compound  space group  theory  Co–neighbour distance averaged over the 12 closest atoms [Å]
Co2FeGaTi2  Cmcm  PBE  2.610